crystal, case, method, remark, result
"Si(110), with one H on each top Si atom", "etch step I(g) → I (on its neighbour Si), with the surface's Si-Si parted (the first reaction of I• near the Si-Si chain bond of (*Si)(*SiH)2SiI), 1.25 nm² cell", HSE06-D3(BJ)//r2SCAN+rVV10 with a ωB97M-V cluster correction, not checked against measurements; without the halogen atom's spin-orbit coupling, adsorption energy before reaction (negative if bound) -0.27 eV; reaction energy referenced to the separated reactants -0.25 eV
α-cristobalite SiO2(101) with 4.9 single silanols per nm², "reaction O-H* + TiI4 → O-TiI3* + HI (first ligand exchange), 1.63 nm² cell", rev-vdW-DF2//r2SCAN+rVV10, not checked against measurements, "reactant adsorption energy (negative if bound) -0.62 eV; reaction energy from separated reactants to separated products -0.26 eV; overall reaction energy at the most favourable site found (isolated reactants → isolated products) -0.37 eV; ΔE (separated reactants → adsorbed products, before desorption) -0.68 eV; energy cost of releasing the product molecule from the surface into the gas phase 0.42 eV"